Simulation summary

crystal	space group	case	method	remark	result
Co3 Fe3 Ni2	Pmmm	-	r²SCAN	-	formation energy -0.07 eV per atom
Be1 Mn2 Ni1	P4/nmm	-	r²SCAN	-	largest atomic moment 3.50 μB; magnetisation 0.11 T; size of the spin polarisation at Fermi level 2 %
Li2BaNd2Sc2Te6	R-3m	-	r²SCAN	-	redness a* less yellowness b* 31
Th3P4-type Ti3N4	I-43d	-	G0W0@r²SCAN	-	calculated least direct gap by G0W0 with spin-orbit coupling 0.95 eV; calculated excess of the least direct gap over the band gap by G0W0 with spin-orbit coupling 0.00 eV
Ga1 Ni1 O2	P21/m	-	r²SCAN	-	volume 10.8 Å³ per atom
Cd1 Cs1 Rb1 Sn1 Te4	P-42c	-	r²SCAN+rVV10	-	net magnetic moment 0.00 μB per atom
Cu2 O8 Ti3	C2/m	-	r²SCAN+U	without scattering by spins	lattice thermal conductivity along a at 300 K by the Boltzmann equation in r2SCAN+U 3.06 W/(m K); lattice thermal conductivity along b at 300 K by the Boltzmann equation in r2SCAN+U 4.35 W/(m K); lattice thermal conductivity along c at 300 K by the Boltzmann equation in r2SCAN+U 3.79 W/(m K); lattice thermal conductivity in its best direction at 300 K by the Boltzmann equation in r2SCAN+U 4.35 W/(m K); mean lattice thermal conductivity with one isotope of each element at 300 K by the Boltzmann equation in r2SCAN+U 3.78 W/(m K)
N8 Ta1 Zr7	P-6m2	-	r²SCAN	-	volume 11.9 Å³ per atom
Cu3 Ga1 S4	Pmn21	-	r²SCAN, from the Fermi surface	-	mean plasma frequency 2.89 eV
Be3 Cd1 Se4	Pmn21	(230) facet	r²SCAN	-	surface energy 0.39 J/m²
winstanleyite (titanium tellurite)	-	-	HSE06+D3	-	formation energy -1.56 eV per atom
Ge1 Ir1 Te1	P213	(111) facet	r²SCAN+rVV10	-	surface energy 1.00 J/m²
Cs1 Sb1 Se3 Te1	P-1	-	r²SCAN+rVV10	-	formation energy -0.54 eV per atom
yttrium chromate(VI)	C222	wavelength: 193	HSE06 with independent particles, at long wavelengths	-	long-wave refractive index by independent particles on HSE06's bands 1.93; long-wave birefringence by independent particles on HSE06's bands 0.075
Pt1 S1 Si1	P213	-	TASK	-	calculated excess of the least direct gap over the band gap in TASK 0.28 eV
MoCu3Ga3	R-3m	-	r²SCAN	-	volume 15.2 Å³ per atom